Computed values

| formula | space group | case | theory | remark | result |
|---|---|---|---|---|---|
| orthorhombic CoPt2Cu4 | Immm, #71 | (100) slab, 6.7 Å thick film | r2SCAN+rVV10 | - | D(E) averaged from about 0.2 eV below to about 0.2 eV above E_F 0.444 states/eV per atom; spin polarization near E_F -34.38 %; maximum site-projected spin moment 2.256 Bohr magnetons |
| AgGaTe2 | R3m | (11-20) surface, 4.4 Å film | hybrid DFT (HSE06) | - | E_vac − E_VBM 6.1 eV |
| Ca2Pd4AlGe3 | P-4m2 | - | r2SCAN+SOC | - | D(E) averaged from about 0.4 eV below to about 0.4 eV above E_F 0.479 states/eV per atom |
| In5GaPSb5 | Cm | neutral In vacancy (site 5 of 5), 36-atom cell, from the pure elements | PET-OMAD-S (machine-learned potential) | - | E_f 1.8 eV |
| monoclinic Tl5Cl3Br2 | C2/m, #12 | (010) slab, 6.6 Å thick film | DFT (LDA) | doubtful: it includes the strain energy of another functional's geometry | surface energy σ 0.3 J/m^2 |
| hexagonal Bi2Si3O9 | P63/m, #176 | platinum incorporated on the silicon sublattice, substitution level 1/6 | BEEF-vdW | doubtful | calculated max. energy gap near E_F 1.409 eV |
| Ti6NO2 | P-31m | (11-20) surface, 5.1 Å film | hybrid DFT (HSE06) | - | calculated band gap E_g 0.0 eV |
| tetragonal La3Zn2Al | P4/mmm, #123 | - | DFT (PBEsol) | without LO-TO splitting | highest Γ-point phonon frequency 205 1/cm |